formula & case & method & contribution of silicon 3p atomic orbitals to the molecular orbital holding the excess electron in the rearranged anion [%] & contribution of carbon 2p atomic orbitals to the molecular orbital holding the excess electron in the rearranged anion [%] & ⟨r²⟩^(1/2) of the extra electron's orbital in the rearranged anion [angstrom] \\
\hline
gaseous SiCpH & name: (cyclopentadienyl)hydridosilicon & ωB97M-V//ωB97X-D3(BJ) & 92 & 5 & 2.1 \\